DFT results

We ran CHGNet 0.3.0 (machine-learned potential) on MnCoW2O8 (P2) (-2.25% [001] uniaxial strain, lateral dimensions fixed) and found that its energy relative to the unstrained structure is 3.499 meV/atom and its uniaxial tensile stress (negative in compression) is -4.256 GPa.
When a two-dimensional structure of WS2 (biaxial strain ε∥ = -2%) is calculated with PBE, the energy relative to the unstrained structure is 13.83 meV/atom and the average in-plane stress σ2D (+ tensile, − compressive) is -3.836 N/m.
When Ga2Al2SbAs3 (Cm) (+1.5% (010) biaxial strain) is calculated with PBE, the energy relative to the unstrained structure is 4.339 meV/atom and the average in-plane stress (tensile positive) is 1.871 GPa.
We ran PBE on ordered Ge0.875Si0.125 (Amm2) (shear strain of +4.5% between the [001] and [100] directions) and found that its energy relative to the unstrained structure is 7.800 meV/atom and its shear stress component is 2.414 GPa.
When WNb2Mo3Co7 (R3m) (+1.5% (11-20) biaxial strain) is calculated with MACE-MPA-0 (machine-learned potential), the energy relative to the unstrained structure is 6.640 meV/atom and the average in-plane stress (tensile positive) is 5.269 GPa.
We ran PW91 on CdSiNSb (P3m1) (+1.5% uniaxial strain along [1-100]) and found that its energy relative to the unstrained structure is 1.447 meV/atom and its uniaxial tensile stress (negative in compression) is 1.441 GPa.
When TaWMoP3 (P3m1) (+4.5% [0001] uniaxial strain, lateral dimensions fixed) is calculated with PET-MAD-S 1.6 (machine-learned potential), the energy relative to the unstrained structure is 39.42 meV/atom and the uniaxial tensile stress (negative in compression) is 18.59 GPa.
When Mn3Fe4Co (C2/m) (under uniaxial strain of +2% in the [100] direction) is calculated with MEAM (force field), the energy relative to the unstrained structure is 2.623 meV/atom and the uniaxial tensile stress (negative in compression) is 3.616 GPa.
We ran rev-vdW-DF2 on Sc2Ge2Te5 (P-3m1) (+2% uniaxial strain along [1-100]) and found that its energy relative to the unstrained structure is 2.237 meV/atom and its uniaxial tensile stress (negative in compression) is 1.285 GPa.
We ran MACE-MPA-0 (machine-learned potential) on TaNbMo2Al12 (Pmmm) (-3.6% uniaxial strain along [100]) and found that its energy relative to the unstrained structure is 7.557 meV/atom and its uniaxial tensile stress (negative in compression) is -4.303 GPa.
We ran PBE+D3(BJ) on As2Sb2SeTe5 (Pm) (+1% biaxial strain in the (001) plane) and found that its energy relative to the unstrained structure is 1.296 meV/atom and its average in-plane stress (tensile positive) is 0.726 GPa.
We ran PBE on NiPt3Si4 (Pm) (+3% biaxial strain parallel to (100), zero out-of-plane strain) (remark: doubtful) and found that its energy relative to the unstrained structure is 29.04 meV/atom.
We ran EAM (force field) on G-phase Zr6Co7Al16 (under uniaxial strain of +0.5% in the [001] direction) and found that its energy relative to the unstrained structure is 0.039 meV/atom and its uniaxial tensile stress (negative in compression) is 0.172 GPa.
When Co2AgCu (P2/m) (+2.25% (001) biaxial strain) is calculated with EAM (force field), the energy relative to the unstrained structure is 9.464 meV/atom and the average in-plane stress (tensile positive) is 4.920 GPa.
When C11b TaNi2 (+0.75% (100) biaxial strain) is calculated with EAM (force field), the energy relative to the unstrained structure is -0.245 meV/atom and the average in-plane stress (tensile positive) is -0.375 GPa.
When GaAl3As3Sb (Cm) (shear strain of +3% between the [001] and [010] directions) is calculated with GFN1-xTB (tight binding), the energy relative to the unstrained structure is 1.369 meV/atom and the shear stress component is 0.742 GPa.